Computed values

formula	space group	theory	result
LaZn5	P6/mmm, no. 191	DFT (r2SCAN)	electron-phonon coupling strength 0.55; relative contribution of the three lowest phonon branches to λ 43 %; superconducting critical temperature T_c 1.2 K; anisotropic superconducting transition temperature 1.4 K; critical temperature T_c estimated with McMillan's equation 1.4 K; superconducting transition temperature from the Allen–Dynes formula 1.4 K
Y4PtGa12	Im-3m, no. 229	DFT (r2SCAN)	electron-phonon coupling strength 0.34; relative contribution of the three lowest phonon branches to λ 14 %; superconducting critical temperature T_c 0.00 K; anisotropic superconducting transition temperature 0.00 K; electronic heat capacity coefficient renormalised by electron-phonon coupling 12 mJ/(K² mol of formula units); N(E_F) for both spins 0.22 per eV per atom
La3Pt2CuIn3	P-62m, no. 189	DFT (r2SCAN)	electron-phonon coupling strength 0.40; relative contribution of the three lowest phonon branches to λ 18 %; superconducting critical temperature T_c 0.20 K; anisotropic superconducting transition temperature 0.21 K; critical temperature T_c estimated with McMillan's equation 0.23 K; superconducting transition temperature from the Allen–Dynes formula 0.23 K
CaIr2Si2	I4/mmm, no. 139	PBEsol + spin-orbit coupling	electron-phonon coupling strength 0.21; relative contribution of the three lowest phonon branches to λ 28 %; superconducting critical temperature T_c 0.00 K; anisotropic superconducting transition temperature 0.00 K; electronic heat capacity coefficient renormalised by electron-phonon coupling 3.9 mJ/(K² mol of formula units); N(E_F) for both spins 0.28 per eV per atom
Heusler Cu2TiAl	-	DFT (r2SCAN)	electron-phonon coupling strength 0.28; relative contribution of the three lowest phonon branches to λ 52 %; superconducting critical temperature T_c 0.00 K; anisotropic superconducting transition temperature 0.00 K; electronic heat capacity coefficient renormalised by electron-phonon coupling 4.9 mJ/(K² mol of formula units); N(E_F) for both spins 0.40 per eV per atom
Nb4AlC3	P63/mmc, no. 194	DFT (r2SCAN)	electron-phonon coupling strength 0.38; relative contribution of the three lowest phonon branches to λ 14 %; superconducting critical temperature T_c 0.32 K; anisotropic superconducting transition temperature 0.40 K; critical temperature T_c estimated with McMillan's equation 0.38 K; superconducting transition temperature from the Allen–Dynes formula 0.38 K
β-molybdenum digermanide	-	DFT (r2SCAN)	electron-phonon coupling strength 0.11; relative contribution of the three lowest phonon branches to λ 25 %; superconducting critical temperature T_c 0.00 K; anisotropic superconducting transition temperature 0.00 K; electronic heat capacity coefficient renormalised by electron-phonon coupling 0.77 mJ/(K² mol of formula units); N(E_F) for both spins 0.10 per eV per atom
ZrNbB4	P6/mmm, no. 191	DFT (r2SCAN)	electron-phonon coupling strength 0.37; relative contribution of the three lowest phonon branches to λ 36 %; superconducting critical temperature T_c 0.39 K; anisotropic superconducting transition temperature 0.43 K; critical temperature T_c estimated with McMillan's equation 0.46 K; superconducting transition temperature from the Allen–Dynes formula 0.47 K